DFT results

AgAuSn (R3m) / PBEsol / Debye temperature from elastic constants: 158.2 K
AlB2-type scandium diboride / PBEsol / Debye temperature from elastic constants: 1121 K; vs expt.: Debye temperature = 550 K (calorimetric, low temperature, acoustic modes only convention, low-temperature heat capacity)